DFT results

Crystal; Case; Theory; Remark; Result
amorphous In-Ga oxide (In:Ga = 3:1); O atom (bonded to 4 In at 2.11 to 2.19 Å), defect-free, quenched sample 6; r2SCAN with semicore states; "such values missed their lab check; a learned potential made the glass"; ¹⁷O quadrupolar coupling constant C_Q -1.94 MHz
adsorbate-free Ru (0001) facet; "N atom (bonded to 2 C and Zr, and to Ru of the surface; one of 3 alike) of intact adsorbed Zr(NEtMe)4, adsorbed at an areal density of 0.63/nm²"; r2SCAN ΔSCF on r2SCAN+rVV10 geometries; its lab check passed, but had no case like this; BE(N 1s) relative to the Fermi edge with single-line experimental calibration 398.53 eV